Compound & Symmetry & System & Theory & Result \\
\hline
rhombohedral LiRuF₆ & R-3, No. 148 & - & constrained RPA (on PBEsol's bands without spin) & on-site Coulomb repulsion U in the frontier d bands from constrained RPA 5.0 eV; on-site exchange interaction J of the frontier d bands in the constrained random-phase approximation 0.27 eV; U/W (cRPA, frontier d bands) 12.41; interionic electron-transfer cost normalised to the hopping-induced spread of the orbitals 14.97 \\
tetragonal CrVO₅ & P4/n, No. 85 & bands: r2scan & constrained RPA (on r2SCAN's bands without spin) & on-site Coulomb repulsion U in the frontier d bands from constrained RPA 2.3 eV; U/W (cRPA, frontier d bands) 2.27; interionic electron-transfer cost normalised to the hopping-induced spread of the orbitals 2.51 \\
CuHCl2F & Pnma & bands: r2scan & constrained RPA (on r2SCAN's bands without spin) & on-site Coulomb repulsion U in the frontier d bands from constrained RPA 2.6 eV; U/W (cRPA, frontier d bands) 1.64; interionic electron-transfer cost normalised to the hopping-induced spread of the orbitals 1.78 \\
monoclinic Cu₂VO₃(PO₄) & Cm, No. 8 & - & constrained RPA (on PBEsol's bands without spin) & on-site Coulomb repulsion U in the frontier d bands from constrained RPA 2.1 eV; U/W (cRPA, frontier d bands) 2.17; interionic electron-transfer cost normalised to the hopping-induced spread of the orbitals 2.51 \\